Calculated properties

1. amorphous In-Ga-Zn oxide (In:Ga:Zn = 5:1:3), In atom (neighbours O at 2.07, 2.07, 2.10 and 2.15 Å; H at 1.81 Å; nearest metal Zn at 3.22 Å; 1.81 Å from the defect) at interstitial H (charge -1; as H on metal; nearest metals In at 1.8 Å, In at 1.9 Å, Zn at 2.7 Å, Zn at 3.4 Å and In at 3.4 Å): LAK ΔSCF on r²SCAN geometries (remark: not checked against measurements; a learned potential made the glass; usually not the lowest form at this charge; includes a lasting rearrangement of the glass; without the cell's charged background, about 0.2 eV higher per unit of positive charge) core-level In 3d binding-energy shift (relative to its element's mean in the defect-free film) -0.37 eV
2. monoclinic zirconia (space group P21/c), Ge-Ge pair (GeZr–GeZr), charge -1, spin 1/2, about C1 symmetry, nucleus: Ge with 3 O at 1.83 to 1.87 Å, part of the defect and with the most spin: r²SCAN on HSE06 geometries (remark: this charge is never the stable one; the isotropic part lacks core polarization) isotropic ⁷³Ge hyperfine coupling a -987 MHz, axial ⁷³Ge hyperfine coupling b (A∥ = a + 2b) -15.1 MHz
3. bare θ-TaN(0001), ending in Ta, surface Ta atom (bonded to 3 N, and to Cl of the adsorbate; level with the adsorbate-free surface's top heavy atom; one of 5 alike) beside reacted HfCl4 (split into Cl2Hf (on Ta) and 2 × Cl (on Ta)), coverage 1.12 per nm²: RPBE ΔSCF on r²SCAN+rVV10 geometries (remark: its lab check passed, but had no case like this; the surface is metastable, as it has a lower form; its calibration, in a metal, may not carry over; other products may be lower) core-level Ta 4f7/2 binding energy (from the Fermi level, calibrated to one measured line) 22.72 eV
4. W at the Σ17 (410)[001] symmetric tilt grain boundary in fcc Cu, substituting for Cu, 3.79 solute atoms per nm²: r²SCAN shortest W-Cu distance 2.62 Å, Bader charge of the W solute 0.70 e, expansion normal to the boundary, relative to the clean one -0.01 Å
5. step MoCl5* + SiH3* → MoCl4* + SiH3Cl* on the Mo/Si-terminated (110) facet of tetragonal MoSi2: RPBE//rev-vdW-DF2 (remark: this method puts whole depositions too far uphill) reaction energy (each species adsorbed separately) -0.35 eV
6. InP (F-43m) with Ca replacing 1.56% of the In atoms (3.1×10²⁰ cm⁻³), periodically arranged neutral impurities, cell dimensions from r2SCAN+rVV10 for the undoped crystal, no spin-orbit interaction: TASK on r²SCAN geometries (remark: not checked against measurements) Fermi level below the valence band edge (undoped host with as many holes in rigid bands) 0.116 eV, density of states at the Fermi level (undoped host with as many holes in rigid bands) 4e+21 per eV per cm³
7. 4H-silicon carbide, complex of P replacing Si and vanadium replacing Si, 4H polytype, charge 0, C1 symmetry, local vibrational mode: the only one, mostly of atoms other than the defect's P, in a phonon gap: r²SCAN (remark: its lab check passed, but had no case like this) isotope shift of the harmonic wavenumber (¹³C in place of ¹²C at a C 1.76 Å from the defect's P) -18.0 cm-1
8. Al–O bond cleavage in Al(OH)2(H2O)-OAl(OH)2(H2O) (Al2O3 cluster model) by HO2⁻ in aqueous solution with the anion's O–O bond left intact, 1 M etchant, 3 more waters treated explicitly, bond from the metal to the incoming group forms first: r²SCAN-D4/SMD//B3LYP-D4 (remark: this method missed its lab check; the metal has fewer neighbors than in many solids, so may react far more easily than its film; the metal may hold too few waters; ωB97M-V's barriers on metals are below measured ones; forms with a further bridge, which can be much lower, were left out) Gibbs energy barrier at 25 °C (largest rise from the reactants or any minimum reached first) 38.4 kJ/mol, log10 of the Eyring rate per bond in s⁻¹ (25 °C, 1 mol/L of etchant) 6.1
9. bare molybdenum (110) substrate, band of the antisymmetric Mo-C stretch of C bonded to three Mo and O (mixed with the skeletal bend at C bonded to three Mo and O; one mode per cell) at the reacting site after the step CoCp(CO)2 → Co(C5H5)(CO)* + CO*, slab model with a cell area of 1.1 nm²: GGA-PBEsol (remark: not checked against measurements; the product may have lower forms) infrared intensity (per cell, field normal to the surface) 0.1 km/mol
10. (101) face of alpha-cristobalite (SiO2) bearing 4.9 OCH3 groups per square nanometer, Cl atom (in AlCl2; bonded to Al; one of 2 alike) of reacted AlCl3 (split into AlCl2 (on O) and CH3Cl (with CH3 from the slab, with no bond to the surface)), coverage = 0.61/nm2: PBEsol ΔSCF on r²SCAN+rVV10 geometries (remark: its lab check passed, but had no case like this; other products may be lower) core-level Cl 2p3/2 binding energy (from the vacuum level of the adsorbate-free surface, calibrated to one measured line) 203.65 eV
11. θ-alumina (space group C2/m), Mg-Si pair (MgAl–SiAl), ground-state structure at each charge state q: HSE (remark: the pair may not be bound; a charge isn't stable at this strain; not checked against measurements) transition level above the valence band top at +2% biaxial strain in the (001) plane (0/-2) 6.507 eV
12. single Si vacancy in the near-interface region of Si4O5N2 on (001)-oriented Si, 5.1 Å into the Si from interface 1, at a site bonded to 4 Si: TASK (remark: one site in one model; one charge is only metastable; a nearby site is lower; a lower state of another sort isn't counted; the same calculation in HSE06 missed its lab check) transition level above valence band of Si (0/-1) 1.02 eV
13. amorphous In-Ga-Zn oxide (In:Ga:Zn = 3:2:1), Ga atom (bonded to 5 O at 1.84 to 2.09 Å), defect-free, quenched sample 8: LAK on r²SCAN geometries (remark: such values missed their lab check; a learned potential made the glass; the sign means little, as η is near 1) quadrupole coupling C_Q of ⁷¹Ga 17.4 MHz
14. Cl transfer to the surface, SiCl3OC(CH3)(CHC(CH3)(O))* → SiCl2OC(CH3)(CHC(CH3)(O))* + Cl*, on Co/Si-terminated CoSi2(110): r²SCAN+rVV10//rev-vdW-DF2 (remark: the same calculation in rev-vdW-DF2 missed its lab check; DFT didn't follow the whole path) energy of the transition state relative to the gas-phase reactant -1.70 eV
15. reaction Ti(NH2)Cp2* + H* → Ti(NH2)(Cp)* + CpH* on N/Ti-terminated TiN(100): rev-vdW-DF2 (remark: the saddle is only one stage's, and another may be higher; the barrier may be far too high, as the path may not begin at the reactant's lowest pose; DFT didn't follow the whole path) Ti-C distance in the transition state (breaking bond) 2.35 Å, C-H distance in the transition state (forming bond) 1.41 Å, magnitude of the transition state's imaginary frequency (rigid slab) 1386 cm-1, net Bader charge on the adsorbate in the transition state -0.30 e, zero-point correction to the forward barrier -0.01 eV
16. one Zn-for-Al substitution 2.9 Å deep in NiAl(100) with Al termination: rev-vdW-DF2 (remark: this method missed its lab check on pure metals) segregation energy (from the like site 5.7 Å deep, negative if this site is favored) -0.10 eV
17. As3≡Ga• dangling bond near the Al2O3/In0.5Ga0.5As(110) interface, 1.2 Å into the In0.5Ga0.5As from interface 1, the upper (110) face of In0.5Ga0.5As against Al2O3, total charge 0, reaction: Ga-H + H2O → Ga-OH + H2: r²SCAN (remark: one path at one site in one model; the products have a lower arrangement; not checked against measurements) energy of the final state relative to the neutral passivated site alone and H2O in the gas -0.60 eV
18. clean GaAs(110), O atom (in OH; bonded to H, and to Ga of the surface) of the adsorbed product of the step H2O → OH* + H* (H2O dissociates at a bond to H), coverage = 0.74/nm2: PBEsol ΔSCF on r²SCAN+rVV10 geometries (remark: not checked against measurements; the product may have lower forms) core-level O 1s binding-energy shift (relative to O bonded to 2 H in gaseous H2O) -4.70 eV
19. OsAl (space group Pm-3m), He at a vacancy trap on the Al sublattice, 7 Al and 7 Os around He, with one Os hop giving V_Os + Os_Al: PBEsol on rescaled r²SCAN geometries (remark: not checked against measurements; the lone vacancy reconstructs, with one Os atom moved from its own site to a site of Al) binding energy of interstitial He to the vacancy (positive if they attract, without zero-point energy) 3.24 eV, binding energy of interstitial He to the vacancy (positive if they attract, with zero-point energy from r2SCAN) 3.25 eV
20. wurtzite gallium nitride, Li-H pair (Li_{Ga}–H_{i}), charge +1, spin 1, about Cs symmetry, nucleus: Ga with 4 N at 1.93 to 1.95 Å, 1.95 Å from the atom with the most spin, mean of 2 alike, the lower in isotropic coupling's size of 2 such: HSE quadrupole coupling eQVzz/h of ⁶⁹Ga 14.1 MHz, field-gradient asymmetry η 0.38, net spin on the atom (in its Voronoi cell) -0.008 electrons, net s spin on the atom (in its PAW sphere) -0.006 electrons, net p spin on the atom (in its PAW sphere) -0.012 electrons, net d spin on the atom (in its PAW sphere) 0.009 electrons
21. amorphous In-Zn mixed oxide with a molar In-to-Zn ratio of 5:1, O atom (bonded to 4 In; 2.98 Å from the defect) at interstitial H (charge -1; as a hydroxyl; nearest metals In at 2.6 Å, In at 2.6 Å, In at 2.7 Å, Zn at 2.9 Å and In at 2.9 Å): r²SCAN (remark: such values missed their lab check; a learned potential made the glass; it may ionize in a larger cell; metals trap two of the electrons, and in HSE06 such forms are almost never as stable as charge +1; includes a lasting rearrangement of the glass) quadrupole coupling C_Q of ¹⁷O -1.88 MHz, field-gradient asymmetry η 0.77
22. reaction Co(iPr-amd)2* → Co(CH3CH(CH3)NC(CH3)NC(CH3)CH3)(iPr-amd)* + H* on Co/Si-terminated CoSi(100) precovered with 3.8 I per nm², 1.56 nm² cell, iPr-amd: N,N'-diisopropylacetamidinate: harmonic transition-state theory on optB88-vdW//rev-vdW-DF2 (remark: the same calculation in rev-vdW-DF2 missed its lab check on clean surfaces' barriers; the program warned about an electronic state; the search may have missed a lower arrangement of the layer; any barrier to entering the layer is left out; may be too fast, as any rise to the separated fragments isn't counted) log10 of the reaction probability per collision from the gas (300 °C, if the layer doesn't block it) 0.0
23. β-Si3N4(0001) with 6.0 NH2 and 6.0 NH per nm², reaction N-H* + Si(OMe)4 → N-Si(OMe)3* + MeOH (first ligand exchange), 1.50 nm² cell: HSE06-D3(BJ)//r²SCAN+rVV10 (remark: not checked against measurements) adsorption energy before reaction (negative if bound) -0.72 eV, reaction energy (from the separated reactants to the separated products) -0.21 eV, reaction energy (from the separated reactants to the separated products, at the best site found) -0.27 eV, reaction energy (from the separated reactants to the adsorbed products, before desorption) -0.37 eV, desorption energy of the gaseous product 0.16 eV
24. bare, unpassivated (101) surface of the anatase polymorph of TiO2, S atom (bonded to 2 C, and to Ti of the surface) of intact adsorbed thiophene, coverage = 0.86/nm2: r²SCAN ΔSCF on r²SCAN+rVV10 geometries (remark: not checked against measurements) core-level S 2p3/2 binding-energy shift (relative to S bonded to 2 C in gaseous thiophene) -0.36 eV, initial-state part of the S 2p3/2 shift (relative to S bonded to 2 C in gaseous thiophene) 0.93 eV, final-state (screening) part of the S 2p3/2 shift (relative to S bonded to 2 C in gaseous thiophene) -1.29 eV
25. vacant O site near the interface of orthorhombic-phase Hf0.5Zr0.5O2(100) on amorphous Al2O3, 0.1 Å into the amorphous Al2O3 from interface 2, at a site bonded to 2 Al + 1 Hf + 1 Zr, Fermi level at the VBM of orthorhombic Hf0.5Zr0.5O2, against O2 molecules: r²SCAN (remark: one site in one model; a broken-symmetry spin state; not checked against measurements) formation energy (charge -2) 14.67 eV
26. pyridine adsorbed on diamond(111), with one H on each top C atom, molecularly adsorbed at 1.14 per nm²: r²SCAN+rVV10 net Bader charge on the adsorbate -0.01 e, vacuum level shift on adsorption -0.08 eV
27. wurtzite ZnO(10-10) fluorinated to 11.9 F/nm², O atom (bonded to C, and to 2 Zn of the surface) of intact adsorbed acetic acid, coverage = 0.75/nm2: r²SCAN on r²SCAN+rVV10 geometries (remark: the surface is metastable, as it has a lower form) Bader charge of O (ground state) -1.26 e, Bader charge of O (with the core hole, counting its charge) -0.75 e, adsorbate's gain of Bader electrons with the core hole (which overstates the charge transfer) 0.21
28. Si(100)-2×1 surface saturated with H–Si–Si–OH dimers, all oriented the same way within a row, Ti atom (bonded to 4 O, and to O of the surface) of intact adsorbed Ti(OMe)4, coverage = 0.85/nm2: r²SCAN ΔSCF on r²SCAN+rVV10 geometries (remark: not checked against measurements; the surface is metastable, as it has a lower form; at best metastable, as a reacted form is lower; less sure for a transition metal in a compound) initial-state part of the Ti 2p3/2 shift (relative to Ti bonded to 4 O in gaseous Ti(OMe)4) 0.50 eV
29. amorphous In-Ga oxide (In:Ga = 1:1), O atom (bonded to 1 In and 2 Ga; to 1 In and 3 Ga without the defect; 1.57 Å from the defect) at an O vacancy (charge +2; the missing O was bonded to 3 Ga; nearest metals Ga at 2.2 Å, Ga at 2.2 Å, Ga at 2.8 Å, Ga at 2.9 Å and Ga at 3.5 Å): HSE06 on r²SCAN geometries (remark: such values missed their lab check; a learned potential made the glass) quadrupole coupling C_Q of ¹⁷O 5.78 MHz
30. pentatitanium trisilicide (space group P63/mcm), interstitial Fe diffusion: RPBE on r²SCAN geometries (remark: not checked against measurements) migration barrier (along [001]) 0.22 eV, migration barrier (in all three dimensions) 1.91 eV, solution energy at the highest saddle (against bulk Fe) 1.31 eV
31. Ni(cyclo[C(CHCH3)CHCHCHCH]) adsorbed on Ni-terminated δ-Ni2Si(100) (axes b < a < c) precovered with 15.3 Si per nm², periodic surface cell of 1.05 square nanometres: optB88-vdW//rev-vdW-DF2 (remark: the same calculation in rev-vdW-DF2 missed its lab check on clean surfaces) formation energy (against Ni(s), CH4(g) and H2(g)) 5.65 eV
32. BH2Cl on Rh(100): r²SCAN+rVV10//rev-vdW-DF2 (remark: the same calculation in rev-vdW-DF2 missed its lab check; some starts fell apart, so it may be short-lived) adsorption energy (negative if bound) -2.54 eV, formation energy (against BH3(g), HCl(g) and H2(g)) -3.49 eV